Calculated properties

Calculations on C8H12Cd2O11 [#2] with r2SCAN+rVV10 yield a shear modulus of elasticity of 16.8 GPa, a Young's modulus of 43.5 GPa, a transverse contraction ratio of 0.30, a D_calc of 2.85 g cm⁻³, a hydrostatic bulk modulus of 30.4 GPa and a universal anisotropy factor AU of 2.3.
Calculations on BiLa5Si2 [#140] with r²SCAN yield a shear modulus of elasticity of 23.2 GPa, a Young's modulus of 60.4 GPa, a transverse contraction ratio of 0.30, a D_calc of 6.44 g cm⁻³, a hydrostatic bulk modulus of 48.5 GPa and a universal anisotropy factor AU of 0.38.